DFT results

1. Al6AsN5 (P31m): SevenNet-l3i5 (machine-learned potential) shear modulus (Hill average) 79.22 GPa, Young's modulus (Hill average) 204.5 GPa, elastic constant C11 272.8 GPa, elastic constant C12 122.4 GPa, elastic constant C13 93.13 GPa, elastic constant C33 301.1 GPa
2. Al2CrTeO8 (Cmmm): PET-OMat-S (machine-learned potential) shear modulus (Hill average) 112.4 GPa, Young's modulus (Hill average) 283.6 GPa, Poisson's ratio (Hill average) 0.262, longitudinal speed of sound in a polycrystal 8.341 km/s, transverse speed of sound in a polycrystal 4.739 km/s, elastic Debye temperature 728.1 K
3. Hf2Cu2GaSiAs2 (P-4m2): PET-OMat-S (machine-learned potential) shear modulus (Hill average) 59.63 GPa, Young's modulus (Hill average) 153.3 GPa, elastic constant C11 199.0 GPa, elastic constant C12 98.03 GPa, elastic constant C13 83.00 GPa, elastic constant C33 158.4 GPa
4. Mg2SbN3 (C2/c): DFT-r2SCAN shear modulus (Hill average) 72.11 GPa, Young's modulus (Hill average) 184.0 GPa, Poisson's ratio (Hill average) 0.276, longitudinal speed of sound in a polycrystal 7.079 km/s, transverse speed of sound in a polycrystal 3.941 km/s
5. In2AlN2P (P3m1): PET-OMAD-S (machine-learned potential) shear modulus (Hill average) 37.52 GPa, Young's modulus (Hill average) 101.0 GPa, elastic constant C11 156.8 GPa, elastic constant C12 82.90 GPa, elastic constant C13 72.82 GPa, elastic constant C33 214.0 GPa
6. KZnN3O6 (R3), in the KCdN3O6 lattice: SevenNet-l3i5 (machine-learned potential) (remark: doubtful: a control may not isolate what it is meant to, or may not be quite as described) shear modulus (Hill average) 3.42 GPa, Young's modulus (Hill average) 9.37 GPa, elastic constant C11 20.02 GPa, elastic constant C12 9.51 GPa, elastic constant C13 7.87 GPa, elastic constant C33 18.35 GPa
7. Mg2MnWO6 (P21/c): PET-OMat-S (machine-learned potential) shear modulus (Hill average) 61.54 GPa, Young's modulus (Hill average) 159.6 GPa, highest zone-centre vibration of the computed cell 770.6 cm⁻¹, Poisson's ratio (Hill average) 0.297, longitudinal speed of sound in a polycrystal 6.116 km/s, transverse speed of sound in a polycrystal 3.287 km/s
8. C7H7IN2O (P-1): r2SCAN+D3(BJ) shear modulus (Hill average) 4.33 GPa, Young's modulus (Hill average) 11.49 GPa, Poisson's ratio (Hill average) 0.328